First-principles data

r2SCAN+rVV10 run on (111) surface of TiN with a full oxygen overlayer where the next nitrogen layer would lie and hydrogen on every third oxygen atom, N atom (in C7H18NSi, which has no bond to the surface; bonded to H, 2 C and Si; donating an H bond to O) of reacted trimethyl(pyrrolidino)silane (turned into C7H18NSi (with H from the slab, with no bond to the surface)), θ = 1.08 nm⁻² (remark: an idealized termination; other products may be lower) finished: bonded N–H distance = 1.09 angstrom, minimum N–C bond length = 1.51 angstrom, longest N–C bond = 1.52 angstrom, bonded N–Si distance = 1.83 angstrom, H···O distance of the donated hydrogen bond = 1.50 angstrom, perpendicular height above the outermost heavy atom of the adsorbate-free substrate = 2.5 angstrom
r2SCAN+rVV10 run on β-Si3N4(0001) with 6.0 NH2 and 6.0 NH per nm², N atom (in ClH4HfN2; bonded to 2 H and Hf; one of 2 alike) of the adsorbed product of the step N-HfCl2(NH2)* + NH3 → N-HfCl(NH2)2* + HCl (earlier: HfCl4 binds at N-H and loses Cl as HCl, then NH3 replaces the grafted group's Cl with NH2, releasing HCl), coverage 0.67 per nm² (remark: the product may have lower forms) finished: bonded N–H distance = 1.01 angstrom, bonded N–Hf distance = 2.08 angstrom, perpendicular height above the outermost heavy atom of the adsorbate-free substrate = 1.9 angstrom
r2SCAN+rVV10 run on bare AlN(10-10) surface, surface N atom (bonded to H and 3 Al; 0.1 Å above the adsorbate-free surface's top heavy atom) beside reacted acetylacetone (enol) (split into C5H7O2 (on Al and N) and H (on N)), θ = 1.08 nm⁻² (remark: other products may be lower) finished: bonded N–H distance = 1.02 angstrom, bonded N–Al distance = 1.91 angstrom
r2SCAN+rVV10 run on Ru(0001), with a full layer of H in fcc hollows, N atom (bonded to 2 H and C, and to Ru of the surface) of intact adsorbed BuNH2, coverage 0.99 per nm² finished: bonded N–H distance = 1.02 angstrom, bonded N–C distance = 1.48 angstrom, N–Ru bond length to the surface = 2.41 angstrom, perpendicular height above the outermost heavy atom of the adsorbate-free substrate = 2.5 angstrom